Computed values

alpha-Al2O3 (R-3c), Y on Al's site next to Y on Al's site, charge -1, spin 1/2, about C1 symmetry; DD-PBE0 on HSE06 geometries; integrated spin density summed over all Al sites: 0.07 electrons; integrated spin density summed over all O sites: 0.37 electrons; integrated spin density summed over all Y sites: 0.56 electrons
aqueous cleavage of the Si-C bond of SiF3-CH2Cl (a cluster model of a low-k film, as made or after a plasma) by water, 3 additional explicit water molecules, pure water, associative mechanism; r2SCAN-D4/SMD//B3LYP-D4 (remark: this method missed its lab check; the change with temperature is unreliable); log10 of the per-bond transition state theory rate in s⁻¹ at 80 °C in pure H2O: -5.9; log10 of the per-bond transition state theory rate in s⁻¹ at 160 °C in pure H2O: -4.0
layer of adsorbed CH3C on the Al/Cu-terminated (101) facet of θ-CuAl2, slab area 1.41 × 10⁻¹⁴ cm² per cell; r2SCAN+rVV10//rev-vdW-DF2 (remark: not checked against measurements; the surface itself rearranges; at best metastable in rev-vdW-DF2); average formation energy per adsorbate with respect to CH4 and H2 gases, 7.1 adsorbates/nm²: 2.58 eV
4H-SiC (No. 186), Hg(Si), 4H polytype, charge 0, spin 1, on the hexagonal site of Si, about Cs symmetry, nucleus: C with 4 Si at 1.88 to 1.89 Å, 2.88 Å from the atom with the most spin, mean of 2 alike; r2SCAN on HSE06 geometries (remark: in a test radical the isotropic part was over 25% off the all-electron value); ¹³C Fermi contact term a: 8.59 MHz; dipolar part of the ¹³C hyperfine interaction, (A∥ − A_iso)/2: 2.63 MHz
buckled-dimer Si0.5Ge0.5(100)p(2×2) surface without adsorbates, F atom (bonded to Si of the surface) of reacted BF3 (split into BF2 (on Ge) and F (on Si)), 0.82 nm⁻² coverage; r2SCAN ΔSCF on r2SCAN+rVV10 geometries (remark: its lab check passed, but had no case like this; one random arrangement of the alloy; other products may be lower); F 1s binding energy (referenced to the vacuum level of the adsorbate-free surface, calibrated to one measured line): 690.36 eV
Ga-Zn-O in the amorphous phase (Ga:Zn at. ratio 1:5), Zn atom (bonded to 5 O; 3.64 Å from the defect) at an O vacancy holding one H (charge +1; as H on metal; the missing O was bonded to 4 Zn; nearest metals Zn at 1.9 Å, Zn at 2.0 Å, Zn at 2.0 Å, Zn at 2.4 Å and Zn at 3.1 Å); LAK on r2SCAN geometries (remark: such values missed their lab check; a learned potential made the glass); electric quadrupole interaction constant C_Q(⁶⁷Zn): -13.1 MHz
bixbyite In2O3 (Ia-3), Gd on In's site, C2-symmetric In site, neutral, 1e20 defects/cm³; HSE06 (partly with r2SCAN force constants) + T-matrix and Boltzmann transport (remark: the same calculation in r2SCAN missed its lab check); κ_lat at room temperature with boundary scattering (L = 20 nm): 3.66 W/(m K); κ_lat at room temperature with boundary scattering (L = 100 nm): 5.96 W/(m K); κ_lat at room temperature with boundary scattering (L = 1000 nm): 9.84 W/(m K)
AlAs (space group F-43m) doped with 3.4×10²⁰ cm⁻³ Te occupying 1.56% of the As sublattice, periodic neutral impurities, r2SCAN lattice of the undoped host, spin-orbit coupling neglected; LAK on r2SCAN geometries (remark: the same calculation in HSE06 missed its lab check); Fermi level with the valence band maximum set to zero: 2.353 eV; electron conductivity effective mass: 0.404 m₀; Drude plasma frequency: 1.08 eV
hydrogen interstitial in the subsurface region of Ru(10-10), 7 H adatoms per cell (10.1 nm⁻²), the most weakly bound one moved to its preferred subsurface site no deeper than 2.15 Å while the rest remain adsorbed; rev-vdW-DF2; h_H above the clean-surface top atomic plane: -1.33 Å; d_min(H–Ru): 1.83 Å; shortest distance from this hydrogen atom to another hydrogen atom of the layer: 3.20 Å; partial charge on H from Bader analysis: -0.15 e
aminated monoclinic HfO2(001), with 3.8 bridging NH2 and 3.8 bridging OH per nm², then modified (added HF: 0.9 per nm²), recoil ejection of F from the surface, 10.18 eV F recoil perpendicular to and away from the surface, site 1.60 Å below the outermost atom, 2 F–Hf surface bonds, cell area 1.06 nm², 0 K, one run; r2SCAN molecular dynamics (remark: the fragment may still share charge with the slab where its flight was stopped); F rise (t = 5.38 fs): 0.54 Å; F rise (t = 11.12 fs): 1.07 Å; F rise (t = 16.24 fs): 1.52 Å; F rise (t = 22.74 fs): 2.06 Å; F rise (t = 28.41 fs): 2.51 Å; F rise (t = 35.51 fs): 3.04 Å
dissociation of adsorbed Ir(hfac)(CO)2 into adsorbed Ir(CF3C(O)CC(CF3)O)(CO)2 and adsorbed H on Ir(111) carrying 4.3 preadsorbed C2H5 per nm², 1.61 nm² cell, hfac: hexafluoroacetylacetonate; rev-vdW-DF2 (remark: this method missed its lab check on clean surfaces' barriers; the barrier may be too high, as the path starts above the reactants' lowest state; any barrier to entering the layer is left out); saddle-point energy with respect to the gaseous reactant: -0.22 eV
amorphous InGaZnO4 with 6.9 OH per nm², O atom (in C6H14O2Ti; bonded to C and Ti; one of 2 alike) of the adsorbed product of the step O-H* + O-Ti(OiPr)3* → (O)2Ti(OiPr)2* + iPrOH (earlier: Ti(OiPr)4 binds at O-H and loses OiPr as iPrOH), coverage 0.86 per nm²; r2SCAN ΔSCF on r2SCAN+rVV10 geometries (remark: not checked against measurements; one small patch, and a learned potential made the glass; the surface is metastable, as it has a lower form; the product may have lower forms); O 1s XPS chemical shift vs. O bonded to C and Ti in gaseous Ti(O-i-Pr)4: -0.53 eV; initial-state part of the O 1s shift (relative to O bonded to C and Ti in gaseous Ti(OiPr)4): 0.18 eV; final-state (screening) part of the O 1s shift (relative to O bonded to C and Ti in gaseous Ti(OiPr)4): -0.71 eV
α-quartz SiO2, Ge(Si)–Hf(Si) complex, charge -1, spin 1/2, about C1 symmetry, nucleus: Hf with 5 O at 1.92 to 2.55 Å, part of the defect, 3.14 Å from the atom with the most spin; r2SCAN on HSE06 geometries (remark: a lower, rearranged state exists; the isotropic part lacks core polarization); A_iso(¹⁷⁷Hf): 4.49 MHz; axial part (A∥ − A_iso)/2 of the ¹⁷⁷Hf hyperfine tensor: 0.26 MHz
pristine Mo(110), gain peak (mostly the antisymmetric deformation of CH3 bonded to C; the higher in wavenumber of 2 such) in the infrared difference spectrum (after less before, reacting groups only, field normal to the surface, 20 cm-1 line width) of the step SiH3(NiPr2) → SiH3* + NiPr2*, computational cell 1.1 nm² in area; r2SCAN+rVV10 (remark: such values missed their lab check in r2SCAN+rVV10; the product may have lower forms); harmonic frequency: 1483 cm-1
reaction Co(tmeda)Cl* → CoCl* + tmeda* on Co(0001), tmeda: tetramethylethylenediamine; r2SCAN+rVV10//rev-vdW-DF2 (remark: this method puts whole depositions too far uphill; a pose with a barely broken bond is lower); reaction energy E_rxn, non-interacting separate adsorbates: 0.47 eV
amorphous In-Ga-Zn oxide (In:Ga:Zn = 3:1:1), O atom (neighbours Zn at 1.84 Å (which has 4 O), In at 2.01 Å (5 O), In at 2.06 Å (5 O); 2.86 Å from the defect) at an O vacancy holding one H (charge +1; as H on metal; the missing O was bonded to 2 In, 1 Ga and 1 Zn; nearest metals Ga at 1.8 Å, Zn at 2.3 Å, In at 2.6 Å, In at 2.9 Å and In at 3.1 Å); LAK on r2SCAN geometries (remark: such values missed their lab check; a learned potential made the glass); ¹⁷O NMR quadrupolar coupling parameter C_Q: 3.57 MHz; asymmetry parameter of the nuclear quadrupole interaction: 0.47
free-standing Hf0.5Zr0.5O2 slab (parent phase: polar orthorhombic Pca21, orientation: (001), cation layers: 6), [001] polar axis, layer-by-layer Hf/Zr ordering, O → 2 Cl exchange on both faces (1 per face per 26 Å²), faces assigned by as-cut polarity; r2SCAN on r2SCAN+rVV10 geometries (remark: not checked against measurements; the film left that phase as it relaxed, and what it became depends on the search; rough, as the bare film leaves this phase); oxygen-to-chlorine substitution energy of the bare film per O replaced by 2 Cl (reactant HCl, byproduct H2O, negative if favorable): -0.661 eV
aqueous Ge-O scission with HF2⁻ as the etching species (Ge(OH)F2-OGe(OH)3 cluster for GeO2), 3 extra explicit H2O, [etchant] = 1 M, associative pathway; PBE0-D3(BJ)/SMD//B3LYP-D4 (remark: this method missed its lab check); ΔG_TS4 relative to infinitely separated reactants (Ge-F made, H transferred), 25 °C: -8.0 kJ/mol; ΔG of adduct intermediate IM4 with respect to the separate reactants at 25 °C: -42.9 kJ/mol; ΔG(TS5) vs. separated reactants (H transfer, 25 °C): -31.6 kJ/mol; Gibbs free energy of the fifth intermediate (adduct) relative to the separated reactants at 25 °C: -38.3 kJ/mol; G(TS6, Ge-O breaking) − G(separated reactants) at 25 °C: -20.4 kJ/mol
bare Al(111), ordered monolayer of the amine C4H11N (R-NH2 → RNH2*, R = butyl), 4.15 molecules per nm², 2 per cell; r2SCAN+rVV10 on rev-vdW-DF2 geometries (remark: not checked against measurements; a thicker slab binds a little more weakly); SAM formation energy per molecule vs the unfunctionalized surface and gas-phase precursor (negative if exothermic): -0.90 eV
In_Al defect near the interface between amorphous Al2O3 and the amorphous In3GaZn2O8 beneath it, 2.0 Å into the amorphous Al2O3 from interface 2, at a site bonded to 4 O, Fermi level at the VBM of amorphous In3GaZn2O8, against tetragonal In and fcc Al; HSE06 (remark: one site in one model; a hybrid's energy for a metal is a doubtful reference; not checked against measurements); formation energy of the defect with charge q = 0: 4.75 eV
the gas-phase abstraction Ni(tmeda)Cl2 + OH → Ni(CH3N(CH2)CH2CH2N(CH3)CH3)Cl2 + H2O, tmeda: tetramethylethylenediamine; transition-state theory with Eckart tunneling on ωB97M-V//ωB97X-D3(BJ) (ωB97X-V for some structures) (remark: not checked against measurements; spin-contaminated); log10 of the reaction efficiency k/k_coll at 100 °C in the high-pressure limit: -10.4; log10 of the reaction efficiency k/k_coll at 200 °C in the high-pressure limit: -9.4; log10 of the reaction efficiency k/k_coll at 300 °C in the high-pressure limit: -8.7; log10 of the reaction efficiency k/k_coll at 400 °C in the high-pressure limit: -8.2
h-BN, C(B)–C(N) complex, at the measured lattice, charge -1, spin 1/2, about C2v symmetry, nucleus: B with 3 N at 1.44 to 1.46 Å, 4.35 Å from the atom with the most spin; HSE06; boron-11 quadrupole coupling constant (QCC): 3.58 MHz; nuclear quadrupole coupling asymmetry η: 0.12; net unpaired spin inside the atomic Voronoi polyhedron: 0.016 electrons; atomic s spin population ρs (PAW sphere): 0.001 electrons; integrated p spin density inside the atomic PAW sphere: 0.009 electrons
In-Ga-O in the amorphous phase (In:Ga at. ratio 2:1), O atom (bonded to 3 In and 1 Ga; 2.93 Å from the defect) at interstitial H (charge -1; as a hydroxyl; nearest metals In at 2.5 Å, In at 2.6 Å, In at 2.7 Å, Ga at 2.8 Å and Ga at 3.1 Å); r2SCAN (remark: not checked against measurements; a learned potential made the glass; metals trap two of the electrons, and in HSE06 such forms are almost never as stable as charge +1; includes a lasting rearrangement of the glass; without the cell's charged background, about 0.2 eV higher per unit of positive charge; with the core hole its sign may differ); initial-state ΔBE(O 1s) vs. the O mean in the defect-free film: 0.73 eV; initial-state oxygen 1s core-electron binding energy minus that of the same atom without the defect: -0.17 eV
dissociation of Ni(cyclo[CCHCHCHCH])(CH2CHCH2)* into Ni(CH2CHCH2)* and cyclo[CCHCHCHCH]* on the Al-terminated Ni2Al3(10-11) surface; harmonic transition-state theory on rev-vdW-DF2 (remark: this method missed its lab check on barriers; an adsorbate's ring lies on the surface, and has nearly left its metal); log10 of the forward rate constant in s⁻¹ at 200 °C: 8.8; log10 of the forward rate constant in s⁻¹ at 300 °C: 9.5; log10 of the forward rate constant in s⁻¹ at 400 °C: 10.1
the aqueous cleavage of the Hf-O bond of Hf(OH)F2-OHf(OH)3 (a cluster model of HfO2) by H2O2 (keeping its O-O bond), 3 further explicit waters, etchant at 1 mol/L, a path on which the metal first binds the new group; LC-ωPBE-D3(BJ)/SMD//B3LYP-D4 (remark: this method missed its lab check; includes the metal's uptake of water; the metal may hold too few waters; forms with a further bridge, which can be much lower, were left out); Gibbs free energy of the reactant complex relative to the separated reactants at 25 °C: -95.1 kJ/mol; ΔG_TS1 relative to the sum of the isolated reactants (Hf–O bond making, T = 25 °C): -73.4 kJ/mol; G_rel of the 1st intermediate (intact bond, new metal-bound group other than H2O, T = 25 °C, referenced to separated reactants): -111.5 kJ/mol; Gibbs free energy of the second intermediate (bond intact, new non-water ligand on the metal) relative to the separated reactants at 25 °C: -131.9 kJ/mol; free energy at 25 °C of the third activated complex (cleavage of the Hf-O bond) with the separated reactants taken as zero: -64.1 kJ/mol; G_rel of the product complex (25 °C, reference: infinitely separated reactants): -92.3 kJ/mol
Y2O3 in non-crystalline form, reaction Y-O + NH3 → Y-NH2 + H-O of one molecule with one Y-O bond, at one representative 2.44 Å Y–O bond, attacked Y coordinated by 6 O, leaving O by 4 Y at 100°, 106° and 142° to that bond; r2SCAN+rVV10 (remark: this method missed its lab check on reaction energies; a learned potential made the glass; other bonds change too; the search is unsure in glasses with a metal; the attacked bond doesn't fully break; counted from a lower form of the glass); reaction Gibbs energy at 25 °C and 1 bar partial pressure of each gas: 1.00 eV; reaction Gibbs energy at 400 °C and 1 bar partial pressure of each gas: 1.64 eV; reaction Gibbs energy at 900 °C and 1 bar partial pressure of each gas: 2.46 eV
gaseous SnCl3(OSiMe3), name: trichloro(trimethylsiloxo)tin; binary-encounter-Bethe (BEB) theory on G0W0 levels//ωB97X-D3(BJ) (remark: not checked against measurements); total EI cross section (12 eV): 0.225 Å²; total EI cross section (15 eV): 2.97 Å²; total EI cross section (20 eV): 9.67 Å²; total EI cross section (30 eV): 18.8 Å²; total EI cross section (50 eV): 26.0 Å²; total EI cross section (70 eV): 27.3 Å²
O dangling bond (backed by one Si) near the interface of SiO2 on Si(110), 5.7 Å into the amorphous SiO2 from interface 1, total charge 0, reaction: O-H + H′2 → O-H′ + HH′; HSE06 (remark: one path at one site in one model; this method missed its lab check); EIS − [E(neutral passivated site) + E(H2, gas)]: 0.09 eV; transition-state energy relative to the isolated neutral passivated site and gas-phase H2: 2.88 eV; final-state energy relative to the isolated neutral passivated site and gas-phase H2: 0.09 eV
clean AlAs(001)-c(4×4)β surface, reaction PH3(g) → PH2* + H* (dissociative adsorption) at the two atoms of one dimer (bare As and bare As), centrally placed dimer of its block, 1.28 nm² slab cell; HSE06-D3(BJ)//r2SCAN+rVV10 (remark: not checked against measurements; other bonds change too); reaction energy relative to the separated reactants: 0.96 eV
Ga-Zn-O in the amorphous phase (Ga:Zn at. ratio 1:1), Zn atom (bonded to 4 O; 2.46 Å from the defect) at interstitial H (charge +1; as a hydroxyl; nearest metals Ga at 2.4 Å, Ga at 2.4 Å, Zn at 2.5 Å, Zn at 2.6 Å and Zn at 2.9 Å); LAK on r2SCAN geometries (remark: such values missed their lab check; a learned potential made the glass); electric quadrupole interaction constant C_Q(⁶⁷Zn): -24.7 MHz
rutile GeO2 (P42/mnm) with H at 2.08% of the O positions and a dopant density of 1.5 × 10²¹ /cm³, periodic neutral impurities, r2SCAN lattice of the undoped host, spin-orbit coupling neglected; LAK on r2SCAN geometries (remark: the same calculation in HSE06 missed its lab check); calculated energy gap change due to doping, between the band edges of host character: 0.272 eV
OH overlayer on Rh(100), slab area 1.16 × 10⁻¹⁴ cm² per cell; rev-vdW-DF2 (remark: lies above a mixture of thinner and denser layers in rev-vdW-DF2); eΦ at an adsorbate coverage of 5.2 per nm²: 5.00 eV; mean Bader charge per adsorbate at 5.2 per nm²: -0.42 e; eΦ at an adsorbate coverage of 8.6 per nm²: 4.83 eV; mean Bader charge per adsorbate at 8.6 per nm²: -0.42 e